| Crystal | Symmetry | System | Theory | Remark | Specific surface energy [J m⁻²] |
|---|---|---|---|---|---|
| A15 Nb3Si(111) | - | - | DFT-r2SCAN | - | 2.16 |
| alpha-BiTaO4(010) | - | - | DFT-r2SCAN | may be polar | 1.56 |
| C2 Ce1 Si1(211) | I-42d | - | DFT-r2SCAN | - | 1.40 |
| Co2Pd14S7 | Fmm2 | (110) surface | DFT-r2SCAN | - | 1.15 |
| LaMoO3 | Pnma | (010) surface | DFT-r2SCAN | may be polar | 1.61 |
| Li2 O1(10-10) | P-6 | - | DFT-r2SCAN | perhaps lowered by a distortion | 0.73 |
| Ag1 Cd1 Cu1 Ge1 Se4(102) | I-4 | - | r2SCAN+rVV10 | - | 0.51 |
| Nb2 O9 V4(11-4) | Cc | - | DFT-r2SCAN | - | 1.57 |
| C3 Li4(110) | C2/m | - | DFT-r2SCAN | - | 0.61 |
| Al1 Cr1 O4 Zn1(001) | Imma | - | r2SCAN+U | may be polar | 2.05 |
| Fr2 Te1(210) | Fm-3m | - | DFT-r2SCAN | - | 0.22 |
| Fe4 Nb2 Si1 Zr1(02-21) | R3m | - | DFT-PBEsol | - | 2.67 |